Computed values

FeB-type TiSi (Pnma), neutral C interstitial, 32-atom cell / r²SCAN / D(E) averaged from about 0.4 eV below to about 0.4 eV above EF: 0.412 states/eV per atom
NiCo₃Si₈ (I4/mmm), neutral silicon self-interstitial (Siᵢ), 24-atom cell / r²SCAN / D(E) averaged from about 0.4 eV below to about 0.4 eV above EF: 0.199 states/eV per atom
AlB2-type niobium diboride (P6/mmm) / vdW-DF-C09 / D(E) averaged from about 0.4 eV below to about 0.4 eV above EF: 0.333 states/eV per atom
CoTiSi (P31m), neutral silicon-site vacancy (V_{Si}) (next to 3 Co and 6 Ti), 27-atom cell / r²SCAN / D(E) averaged from about 0.4 eV below to about 0.4 eV above EF: 0.596 states/eV per atom
MoTaS₃Se (P3m1), indium at the tantalum position (In_{Ta}), 1 in 4 / PBE+D3(BJ) / D(E) averaged from about 0.4 eV below to about 0.4 eV above EF: 0.243 states/eV per atom
Al₆N₅P (P3m1), neutral nitrogen-site vacancy (V_{N}) (site 5 of 5), 36-atom cell / revPBE / D(E) averaged from about 0.4 eV below to about 0.4 eV above EF: 0.162 states/eV per atom
Nb₂Ta₃Si₂C₃ (Imm2) / PBEsol / D(E) averaged from about 0.4 eV below to about 0.4 eV above EF: 0.493 states/eV per atom
Sn₂CuAuNi₄ (R-3m), aluminum at the nickel position (Al_{Ni}) (next to 3 Au, 1 Cu, 6 Ni and 4 Sn), 1 in 16 / PBEsol / D(E) averaged from about 0.4 eV below to about 0.4 eV above EF: 0.498 states/eV per atom